Simulation summary

## reaction Al(CH3)3* → Al(CH3)2* + CH3* on Al-terminated γ-TiAl(110) precovered with 8.8 Cl per nm², slab cell with a surface area of 1.37 nm²
rev-vdW-DF2 results
remark: the layer has a lower arrangement that the search missed; the surface itself rearranges; counts from the reactant's rearranged layer; the search may have missed a lower arrangement of the layer; may include a further rebuilding of the surface; the layer is metastable
d(Al–C) at the transition state for the bond being cleaved: 3.64 Å
magnitude of the imaginary vibrational wavenumber at the saddle point, slab kept rigid: 51 cm-1
net charge on the adsorbate at the saddle point (Bader partitioning): 0.13 e
zero-point energy correction to the forward activation energy: -0.01 eV

## the reaction Al(C2H5)3* → Al(C2H5)2* + C2H5* on Al-terminated RuAl(100) precovered with 1.9 chd per nm², 1.61 nm² cell, chd: 1,3-cyclohexadiene
rev-vdW-DF2 results
remark: the barrier may be too high, as the path starts above the reactants' lowest state
d(Al–C) at the transition state for the bond being cleaved: 2.58 Å
magnitude of the imaginary vibrational wavenumber at the saddle point, slab kept rigid: 58 cm-1
net charge on the adsorbate at the saddle point (Bader partitioning): -1.01 e
zero-point energy correction to the forward activation energy: -0.04 eV

## reaction AlCpI* → AlI* + (Cp)* on Al/Cu-terminated θ-CuAl2(101)
rev-vdW-DF2 results
d(Al–C) at the transition state for the bond being cleaved: 2.69 Å
magnitude of the imaginary vibrational wavenumber at the saddle point, slab kept rigid: 54 cm-1
net charge on the adsorbate at the saddle point (Bader partitioning): -0.33 e
zero-point energy correction to the forward activation energy: -0.02 eV